DFT-HSE06 run on Al4Sb3As [P-43m, No. 215], Zr on the Al site (ZrAl), chemically ordered alloy, elemental reservoirs (Δμ_i = 0 for all species) (remark: a hybrid suits this metal reservoir poorly; not checked against measurements) finished: formation energy ΔE_f with the Fermi level at the center of the bandgap = 1.04 eV, defect charge state q (E_F at midgap) = 1 e, defect formation energy of the +1 charge state for E_F at the valence band edge = 0.32 eV, defect formation energy of the 0 charge state for E_F at the valence band edge = 1.18 eV
DFT-HSE06 run on MgZn3Se4 [P-43m, No. 215], Al on the Zn site (AlZn), chemically ordered alloy, elemental reservoirs (Δμ_i = 0 for all species) (remark: not checked against measurements) finished: formation energy ΔE_f with the Fermi level at the center of the bandgap = -0.45 eV, defect charge state q (E_F at midgap) = 1 e, defect formation energy of the +1 charge state for E_F at the valence band edge = -1.76 eV
DFT-HSE06 run on InAl3P4 [P-43m, No. 215], H interstitial defect (H_i), chemically ordered alloy, elemental reservoirs (Δμ_i = 0 for all species) (remark: a lower state may be missing; not checked against measurements) finished: formation energy ΔE_f with the Fermi level at the center of the bandgap = 1.30 eV, defect charge state q (E_F at midgap) = 1 e, defect formation energy of the +1 charge state for E_F at the valence band edge = 0.10 eV, defect formation energy of the -1 charge state for E_F at the valence band edge = 2.80 eV
DFT-HSE06 run on ZrSiO4 [I41/amd, No. 141], Cr on the Si site (CrSi), chemical potentials referenced to the elemental phases (remark: a hybrid suits this metal reservoir poorly; not checked against measurements) finished: formation energy ΔE_f with the Fermi level at the center of the bandgap = 3.69 eV, defect charge state q (E_F at midgap) = 0.00 e, defect formation energy of the +2 charge state for E_F at the valence band edge = 0.57 eV, defect formation energy of the +1 charge state for E_F at the valence band edge = 1.76 eV, defect formation energy of the 0 charge state for E_F at the valence band edge = 3.69 eV, defect formation energy of the -1 charge state for E_F at the valence band edge = 7.44 eV
r2SCAN+rVV10 with HSE06 band edges run on Al2SbAs [P-4m2], interstitial N, an ordered alloy, with the pure elements as reservoirs (remark: a lower state may be missing; not checked against measurements) finished: formation energy ΔE_f with the Fermi level at the center of the bandgap = 1.00 eV, defect charge state q (E_F at midgap) = 0.00 e
r2SCAN with HSE06 band edges run on InAl3As4 [P-43m, No. 215], B interstitial defect (B_i), chemically ordered alloy, elemental reservoirs (Δμ_i = 0 for all species) (remark: a lower state may be missing; not checked against measurements) finished: formation energy ΔE_f with the Fermi level at the center of the bandgap = 3.76 eV, defect charge state q (E_F at midgap) = 1 e
rev-vdW-DF2 with HSE06 band edges run on normal spinel MgAl2O4, Zn on the Mg site (ZnMg), chemical potentials referenced to the elemental phases (remark: not checked against measurements) finished: formation energy ΔE_f with the Fermi level at the center of the bandgap = 2.50 eV, defect charge state q (E_F at midgap) = 0.00 e
r2SCAN with HSE06 band edges run on β-MoSi2 [P6222, No. 180], Mn interstitial defect (Mn_i), chemical potentials referenced to the elemental phases (remark: an unsure finite-size correction; a lower state may be missing; not checked against measurements) finished: formation energy ΔE_f with the Fermi level at the center of the bandgap = 4.54 eV, defect charge state q (E_F at midgap) = -1 e
r2SCAN+rVV10 with HSE06 band edges run on In3AlAs4 [P-43m, No. 215], Ag on the In site (AgIn), chemically ordered alloy, elemental reservoirs (Δμ_i = 0 for all species) (remark: not checked against measurements) finished: formation energy ΔE_f with the Fermi level at the center of the bandgap = 2.32 eV, defect charge state q (E_F at midgap) = -1 e
DFT-HSE06 run on HfZrO4 [P-1, No. 2], Ag interstitial defect (Ag_i), chemically ordered alloy, elemental reservoirs (Δμ_i = 0 for all species) (remark: a lower state may be missing; not checked against measurements) finished: formation energy ΔE_f with the Fermi level at the center of the bandgap = 4.28 eV, defect charge state q (E_F at midgap) = 1 e, defect formation energy of the +3 charge state for E_F at the valence band edge = -1.19 eV, defect formation energy of the +2 charge state for E_F at the valence band edge = 0.00 eV, defect formation energy of the +1 charge state for E_F at the valence band edge = 1.56 eV, defect formation energy of the -1 charge state for E_F at the valence band edge = 10.98 eV
rev-vdW-DF2 with HSE06 band edges run on BiSbTe3 [P2/m, No. 10], Ti interstitial defect (Ti_i), chemically ordered alloy, elemental reservoirs (Δμ_i = 0 for all species) (remark: an unsure finite-size correction; a lower state may be missing; not checked against measurements) finished: formation energy ΔE_f with the Fermi level at the center of the bandgap = 0.06 eV, defect charge state q (E_F at midgap) = 3 e
r2SCAN with HSE06 band edges run on GaAl3P4 [P-43m, No. 215], Fe interstitial defect (Fe_i), chemically ordered alloy, elemental reservoirs (Δμ_i = 0 for all species) (remark: a lower state may be missing; not checked against measurements) finished: formation energy ΔE_f with the Fermi level at the center of the bandgap = 1.96 eV, defect charge state q (E_F at midgap) = 1 e